DFT results

Al1 N1, defect pair of a vacancy on the Al sublattice and a Si-on-Al substitution, in the lowest form on its migration path
functional: r2SCAN
remark: a rival form or path lies close; not checked against measurements
minimum eigenvalue of the elastic dipole tensor P(q = -2), electron chemical potential at the VBM (positive for a defect that expands the host): -11.9 eV
P_2 (principal elastic dipole components ordered P_1 ≤ P_2 ≤ P_3, positive = expansive), q = -2, E_F = E_VBM: 10.6 eV
highest principal component of the elastic dipole tensor, P_max (charge state -2, Fermi level at the valence band maximum, positive for expansion of the host): 10.7 eV

reaction Al(Me-amd)Cl2* → AlCl2* + Me-amd* on Al-terminated RuAl(100), Me-amd: N,N'-dimethylacetamidinate
functional: optB88-vdW//rev-vdW-DF2
remark: this method puts whole depositions too far uphill
Δ_rE for separately adsorbed species: 0.40 eV

the gas-phase dissociative electron attachment e⁻ + ZnMe(NHMe) → Zn(NHMe) + CH3⁻
functional: r2SCAN-D4//ωB97X-D3(BJ)
remark: not checked against measurements
thermochemical threshold at 0 K: 3.14 eV

gas-phase reaction Al(iPr)3 + NH3 → Al(iPr)2(NH2) + C3H8
functional: ωB97M-V//PBE0-D3(BJ)
remark: not checked against measurements; the barrier from the reactants' complex may be much higher
enthalpy of activation at 298 K (one step, relative to separated reactants): 1.4 kJ/mol
Δ‡G (one step, 298 K, 1 bar, from separated reactants): 52 kJ/mol
Δ‡G (one step, 500 K, 1 bar, from separated reactants): 86 kJ/mol
Δ‡G (one step, 700 K, 1 bar, from separated reactants): 118 kJ/mol

bare Au(111), ordered monolayer of the thiol C11H24S (R-SH → RS* + ½ H2, R = undecyl), 3.92 molecules per nm², 2 per cell
functional: optB88-vdW on rev-vdW-DF2 geometries
remark: this kind of calculation missed its lab check; without the metal adatoms that real thiolates bind; such changes were mostly too negative; noisy by about 0.05 eV; without the herringbone reconstruction
ΔΦ: -1.40 eV

B on Se's site in free-standing monolayer InSe
functional: r2SCAN+rVV10
remark: such values missed their lab check
trap level E_t − E_v (+1/+2): -0.58 eV
trap depth E_c − E_t (+1/+2): 2.65 eV
charge-state transition energy E(+2/+1) on the absolute vacuum scale: -6.85 eV
trap level E_t − E_v (0/+1): 0.46 eV
trap depth E_c − E_t (0/+1): 1.61 eV
charge-state transition energy E(+1/0) on the absolute vacuum scale: -5.80 eV

the fcc Ir(111) / D022 Al3Ti(112) junction, listed from the bottom up, matched at 13:3 surface cells, strained by up to 2.3%, each crystal's close-packed rows turned from the last one's by 21°
functional: LAK + Landauer transport
remark: the same calculation in r2SCAN missed its lab check on sharp joins of pure metals; an idealized interface
Sharvin-corrected specific resistance: 1.55 fΩ m²
mean electron reflectance for upward incidence from the lower Ir: 80.9 %
R̄ (incident from the upper Al3Ti): 30.3 %
ballistic Landauer conductance per unit area: 0.3577 ×10¹⁵ S/m²

gas-phase dissociation SeH(NMe2)⁻ (in loosely held pieces) → Se(NMe2) + H⁻
functional: ωB97M-V//ωB97X-D3(BJ)
remark: not checked against measurements
ΔE_diss(0 K): 2.42 eV

bare a-InGaZnO4, Si atom (bonded to N and 3 C; one of 2 alike) of intact adsorbed SiMe3(NHSiMe3), coverage 0.86 per nm²
functional: r2SCAN ΔSCF on r2SCAN+rVV10 geometries
remark: not checked against measurements; one small patch, and a learned potential made the glass; a bond of the surface opens
core-level Si 2p3/2 binding-energy shift (relative to Si bonded to N and 3 C in gaseous SiMe3(NHSiMe3)): 0.80 eV
initial-state part of the Si 2p3/2 shift (relative to Si bonded to N and 3 C in gaseous SiMe3(NHSiMe3)): 1.83 eV
final-state (screening) part of the Si 2p3/2 shift (relative to Si bonded to N and 3 C in gaseous SiMe3(NHSiMe3)): -1.03 eV

thermal ALD of Rh on Rh(211) using Rh(acac)3 and HCOOH, doses: 10 Pa for 2 s then 100 Pa for 10 s, with 5 s purges, acac: acetylacetonate
functional: a mean-field microkinetic model on RPBE//rev-vdW-DF2 (worse than guessing on published processes)
remark: this model missed its lab check; every site acts as a step edge in the model; the model has no sink for the precursor's carbon, so any that stays limits growth; no growth of Rh; that may be false, as this functional puts deposition too far uphill
net per-cycle Rh growth at 100 °C: 0.00 atoms/nm²
net per-cycle Rh growth at 200 °C: 0.00 atoms/nm²
net per-cycle Rh growth at 300 °C: 0.00 atoms/nm²
net per-cycle Rh growth at 400 °C: 0.00 atoms/nm²

initially bare wurtzite ZnO(10-10) with 0.7 × 10¹⁴ O cm⁻² each replaced by 2 Br, 1.34 nm² cell
functional: r2SCAN+rVV10
avg. Bader partial charge prior to modification, surface Zn binding 1 added Br: 1.26 e
final-state mean Bader charge of surface zinc bonded to 1 added Br: 1.24 e
avg. Zn-O back bond length, surface before modification, intact bonds, surface Zn with 1 added Br: 1.929 Å
⟨d(Zn–O)⟩ of the intact back bonds after modification for surface Zn bonded to 1 of the added Br atoms: 1.957 Å

non-crystalline In–Ga–Zn oxide with [In]:[Ga]:[Zn] = 5:1:3, In atom (neighbours O at 2.09, 2.22, 2.24, 2.30 and 2.45 Å; H at 1.79 Å; nearest metal In at 3.11 Å; 1.79 Å from the defect) at an O vacancy holding two H (charge 0; as two H on metals; the missing O was bonded to 3 In and 1 Zn; nearest metals In at 2.0 Å, In at 2.5 Å, Zn at 2.5 Å, In at 2.7 Å and In at 2.8 Å)
functional: r2SCAN ΔSCF
remark: not checked against measurements; a learned potential made the glass; includes a lasting rearrangement of the glass
In 3d binding energy relative to the average for indium in the defect-free film: 0.06 eV

otherwise H-passivated (110) surface of Ge, band of the bend of H bonded to Ge and Si (the lower in wavenumber of 2 such; one mode per cell) at the reacting site after the step SiH3* → SiH* + H2(g) (at two bonded surface atoms (Ge-SiH3 and Ge-H)), 1.4 nm² cell
functional: PBEsol
remark: the product may have lower forms
wave number (harmonic): 647 1/cm

reaction CpH* → (Cp)* + H* on Ru/Si-terminated CsCl-type RuSi(110)
functional: optB88-vdW//rev-vdW-DF2
remark: not checked against measurements
Δ_rE for separately adsorbed species: 0.30 eV

OH-terminated amorphous SiO2 (4.1 OH nm⁻²), HfI4 adsorbed on a full inhibitor layer of butylphosphonic acid (bound by BuPO3H2 + OH* → PC4H10O3* + H2O; 3.4 per nm²), less one molecule per cell,, 1.45 nm² cell, gas at 10 Pa
functional: transition-state theory on r2SCAN+rVV10
remark: not checked against measurements; one patch of a glass that a learned potential made; the slab has a lower form; with estimated vibrations
lg θ_eq for molecular adsorption at 250 °C, with no reactions considered: 0.0

gas-phase dissociative electron attachment e⁻ + ZnMe(iPr) → Zn(iPr)⁻ + CH3
functional: ωB97M-V//ωB97X-D3(BJ)
remark: not checked against measurements
thermochemical threshold at 0 K: 2.23 eV